Calculated properties

## AlCrO3 (R3c), temperature: 600
Boltzmann equation in r2SCAN+U results
mean relative phonon linewidth at 600 K (BTE, r2SCAN+U): 1.52 %
relative contribution of phonon coherences to the lattice thermal conductivity at 600 K (BTE, r2SCAN+U): 4.47 %